First-principles data

Within DFT (r2SCAN), a neutral Fe-on-Ni antisite (site 4 of 5) in MoFeNi$_{14}$ (No. 123) (32-atom cell) is found to have a density of states within about 0.4 eV of the Fermi level of 0.956 states/eV per atom, a spin polarisation near the Fermi level of -55.53 %, a net spin moment of the cell of 23.79 μB and a largest spin moment on one atom of 3.267 μB.